DFT results

A sheet of Hg2Ga2SSe3 (on the lattice of In2Ga2SSe3) was studied in DFT-PBE, where its mean distance to the nearest neighbour equals 2.534 Å, its height between the outermost atoms equals 5.230 Å and its mean distance from the Hg site to its 4 nearest neighbours equals 2.585 Å.
Within DFT-PBEsol, CoSe (P63/mmc) (at 8 GPa) (remark: without LO-TO splitting) is found to have a highest zone-center phonon frequency of 281 cm⁻¹.
Within DFT-PBE, monoclinic AlSc₄N₅ (C2/m, monoclinic) (remark: without LO-TO splitting) is found to have a highest zone-center phonon frequency of 639 cm⁻¹.
Mg3SeTe2 (I-4m2) was studied in DFT-PBEsol, where its mean electron effective mass equals 0.19 electron masses.